| formula | space group | case | theory | volume [Å³ per atom] |
|---|---|---|---|---|
| Rh2TaB4 | Immm, no. 71 | [001] axis strained uniaxially by -0.75% | HISS | 9 |
| SiSSe | Cc, no. 9 | - | PET-MAD-S 1.6 (machine-learned potential) | 24 |
| CaMgO2 | R-3m, no. 166 | - | vdW-DF2 | 12 |
| Be2Li3NaTe2S2 | Cm, no. 8 | - | r2SCAN | 20 |